Simulation summary

Ta10Ga6C (space group P-31m) was studied in DFT-r2SCAN, where its average Ta Bader charge equals 0.85 e, its average Ga Bader charge equals -1.07 e and its average C Bader charge equals -2.02 e.
Within r2SCAN+rVV10, BaAu₂SnSe₄ (space group C222₁, orthorhombic) is found to have an average Ba Bader charge of 1.52 e, an average Au Bader charge of -0.04 e, an average Sn Bader charge of 1.24 e and an average Se Bader charge of -0.67 e.
NaAlTe₂ (space group I4/mcm, tetragonal) was studied in r2SCAN+rVV10, where its average Na Bader charge equals 0.87 e, its average Al Bader charge equals 1.99 e and its average Te Bader charge equals -1.43 e.
Within DFT-r2SCAN, BaNiRh₂ (space group R3̄m, rhombohedral) is found to have an average Ba Bader charge of 1.26 e, an average Ni Bader charge of -0.13 e and an average Rh Bader charge of -0.56 e.
WCrB₂ (space group I4₁md, tetragonal) was studied in DFT-r2SCAN, where its average W Bader charge equals 0.79 e, its average Cr Bader charge equals 0.88 e and its average B Bader charge equals -0.84 e.
Within DFT-r2SCAN, AgAu5Zn4 (space group P4/mmm) is found to have an average Ag Bader charge of 0.20 e, an average Au Bader charge of -0.55 e and an average Zn Bader charge of 0.63 e.
Within DFT-r2SCAN, HoNiSb2 (space group P4/nmm) is found to have an average Ho Bader charge of 1.60 e, an average Ni Bader charge of -0.40 e and an average Sb Bader charge of -0.60 e.
Within DFT-r2SCAN, Zr3V3N (space group Fd-3m) is found to have an average Zr Bader charge of 1.14 e, an average V Bader charge of -0.50 e and an average N Bader charge of -1.93 e.
C₄H₆N₂O (space group Fdd2, orthorhombic) was studied in r2SCAN+rVV10, where its average C Bader charge equals 0.43 e, its average H Bader charge equals 0.23 e, its average O Bader charge equals -1.29 e and its average N Bader charge equals -0.90 e.
ThBe₁₃ (space group Fm3̄c, cubic) was studied in DFT-r2SCAN, where its average Th Bader charge equals 1.53 e and its average Be Bader charge equals -0.12 e.
Sr2Au3Zn4Ga (space group P-4m2) was studied in DFT-r2SCAN, where its average Sr Bader charge equals 1.44 e, its average Au Bader charge equals -1.10 e, its average Zn Bader charge equals 0.15 e and its average Ga Bader charge equals -0.20 e.
Ba₂(PO₄)Br (space group P2₁/c, monoclinic) was studied in DFT-r2SCAN, where its average Ba Bader charge equals 1.65 e, its average P Bader charge equals 3.85 e, its average O Bader charge equals -1.58 e and its average Br Bader charge equals -0.82 e.
Within DFT-r2SCAN, body-centered cubic platinum is found to have an average Pt Bader charge of 0.00 e.
La₆AgSe₅ (space group C2/m, monoclinic) was studied in r2SCAN+rVV10, where its average Ag Bader charge equals -1.61 e, its average La Bader charge equals 1.53 e and its average Se Bader charge equals -1.51 e.
Within DFT-r2SCAN, La₃Zn (space group P4/mmm, tetragonal) is found to have an average La Bader charge of 0.43 e and an average Zn Bader charge of -1.29 e.
Nb6RuIr5 (space group C2/m) was studied in DFT-r2SCAN, where its average Nb Bader charge equals 1.20 e, its average Ru Bader charge equals -0.80 e and its average Ir Bader charge equals -1.28 e.